Within binary-encounter-Bethe (BEB) theory on G0W0 levels//ωB97X-D3(BJ), gaseous MgCp(NHtBu) (name: (tert-butylamido)(cyclopentadienyl)magnesium) (remark: not checked against measurements) is found to have an electron-impact TICS at 8 eV of 0.0692 Å², an electron-impact TICS at 10 eV of 0.904 Å², an electron-impact TICS at 12 eV of 2.24 Å², an electron-impact TICS at 15 eV of 5.45 Å², an electron-impact TICS at 20 eV of 12.0 Å² and an electron-impact TICS at 30 eV of 21.2 Å².
gaseous HfEt(NMe2)2 (name: bis(dimethylamido)(ethyl)hafnium) was studied in binary-encounter-Bethe (BEB) theory on G0W0 levels//ωB97X-D3(BJ) (remark: not checked against measurements), where its electron-impact TICS at 8 eV equals 0.668 Å², its electron-impact TICS at 10 eV equals 1.95 Å², its electron-impact TICS at 12 eV equals 3.51 Å², its electron-impact TICS at 15 eV equals 6.71 Å², its electron-impact TICS at 20 eV equals 13.2 Å² and its electron-impact TICS at 30 eV equals 22.2 Å².
Within binary-encounter-Bethe (BEB) theory on G0W0 levels//ωB97X-D3(BJ), gaseous W(CO)4(PMe3) (name: tetracarbonyl(trimethylphosphine)tungsten) (remark: not checked against measurements) is found to have an electron-impact TICS at 8 eV of 0.421 Å², an electron-impact TICS at 10 eV of 1.80 Å², an electron-impact TICS at 12 eV of 3.25 Å², an electron-impact TICS at 15 eV of 5.80 Å², an electron-impact TICS at 20 eV of 12.6 Å² and an electron-impact TICS at 30 eV of 22.5 Å².